Calculated properties

amorphous In-Ga-Zn oxide (In:Ga:Zn = 1:3:6), O atom (bonded to 1 In, 1 Ga and 1 Zn at 1.81 to 2.07 Å), defect-free, quenched sample 7
functional: LAK on r²SCAN geometries
remark: such values missed their lab check; a learned potential made the glass
¹⁷O quadrupolar coupling constant C_Q: 4.96 MHz

amorphous oxide of In and Zn in the atomic ratio 1:5, O atom (bonded to 4 Zn at 1.92 to 2.02 Å), defect-free, quenched sample 5
functional: LAK on r²SCAN geometries
remark: such values missed their lab check; a learned potential made the glass
¹⁷O quadrupolar coupling constant C_Q: 1.47 MHz

a-InGaZnO (In:Ga:Zn = 3:2:1), O atom (bonded to 2 In and 1 Ga at 1.91 to 2.17 Å), defect-free, quenched sample 5
functional: r²SCAN with semicore states
remark: such values missed their lab check; a learned potential made the glass
¹⁷O quadrupolar coupling constant C_Q: 2.24 MHz

amorphous Ga-Zn oxide (Ga:Zn = 1:2), O atom (bonded to 1 Ga and 3 Zn; 3.73 Å from the defect) at an O vacancy (charge +2; the missing O was bonded to 1 Ga and 3 Zn; nearest metals Ga at 1.8 Å, Zn at 2.2 Å, Zn at 2.3 Å, Zn at 2.3 Å and Zn at 3.1 Å)
functional: HSE06 on r²SCAN geometries
remark: such values missed their lab check; a learned potential made the glass
¹⁷O quadrupolar coupling constant C_Q: 2.39 MHz